According to PBEsol+D3(BJ)-ATM, Al2Te5 (space group I4/m) has a formation energy per atom of -0.3 eV/atom.